Simulation summary

Compound & Symmetry & System & expt. & Functional & Remark & Result \\
\hline
monoclinic sodium antimony disulfide & - & (001) slab, 8.5 Å film & - & PBEsol+D3 & - & electron affinity 3.89 eV \\
TiTa2W4 & C2/m & (001) surface, 14.2 Å film & - & r²SCAN & - & vacuum work function 4.05 eV \\
niobium silicide Nb3Si2 & P4/mbm, No. 127 & Ti dopant on a Nb site (Ti_Nb) (6-fold site), 1 in 18 & - & GGA-PBEsol & - & electronic DOS in a window of about ±0.4 eV centered on the Fermi energy 0.584 states/eV per atom \\
intermetallic Mn2CoZn & P4mm, No. 99 & - & - & MACE-MPA-0 (machine-learned potential) & - & cell volume per atom 12.1 Å^3/atom \\
intermetallic Hf4CoBi2 & I4/mcm, No. 140 & (100) slab, 10.9 Å film & - & r²SCAN & - & surface energy σ 1.26 J m-2 \\
4H-zinc sulphide & P63mc, No. 186 & Br dopant on a S site (Br_S) (site 1 of 2), 1 in 16 & undoped ZnS (4H, P63mc): band gap 3.85 eV & HSE & - & computed largest gap near EF 3.038 eV; computed E_LUMO − E_HOMO 0.000 eV \\
Au3Ag3Al2 & P-62m & neutral O interstitial, 24-atom cell & - & r²SCAN & - & greatest distance moved by any host atom 0.377 angstrom \\
Y3AsS2 & P-3m1, No. 164 & (11-20) slab, 9.8 Å film & - & GGA-PBEsol & - & electronic DOS in a window of about ±0.2 eV centered on the Fermi energy 0.521 states/eV per atom \\
francium scandium silver chloride Fr2ScAgCl6 & Fm-3m, No. 225 & (110) slab, 7.3 Å film & - & HISS+SOC & - & ionization potential (IP) 8.20 eV \\
ZrTi2Ir2RhIn3 & Amm2, No. 38 & - & - & rMS-RPBEl & doubtful: it includes the strain energy of another functional's geometry & enthalpy of formation -0.58 eV atom⁻¹ \\
lanthanum ruthenium iron silicide La2RuFeSi4 & Amm2, No. 38 & (010) slab, 10.5 Å film & - & MACE-MPA-0 (machine-learned potential) & - & surface energy σ 1.43 J m-2 \\
intermetallic NbMo7 & P4/mmm, No. 123 & - & - & r2SCAN+SOC & - & electronic DOS in a window of about ±0.4 eV centered on the Fermi energy 0.501 states/eV per atom \\